First-principles data

hydrogen-passivated Si(100)-2×1 surface with one hydrogen atom on each dimer atom, etch step H2O2(g) → H2O (near the surface, with no covalent bond to it) + O (on a further Si and a further Si), with the surface's Si-Si parted (the first reaction of H2O2 near the Si-Si dimer bond of (*Si)2(*SiH)SiH; biaxially strained by -2%), simulation cell of 1.14 nm² | RPBE//r2SCAN+rVV10 (remark: r2SCAN+rVV10 missed its lab check on barriers; another bond may react more easily) | activation barrier relative to the adsorbed reactants 0.72 eV | E(TS) − E(separated reactants) 0.83 eV | reverse activation energy 5.34 eV | overall activation barrier ΔE‡ (largest uphill difference between any state and a subsequent one) 0.83 eV
Ru(0001) surface with a 1/4 ML p(2×2) oxygen adlayer in hcp hollow sites, C atom (bonded to 3 H and C; C-C 1.51 Å) of intact adsorbed Hf(NEtMe)4, 0.57 nm⁻² coverage | r2SCAN ΔSCF on r2SCAN+rVV10 geometries (remark: its lab check passed, but had no case like this) | C 1s core-level binding energy (CLBE, Fermi-level reference, aligned to one measured peak) 284.57 eV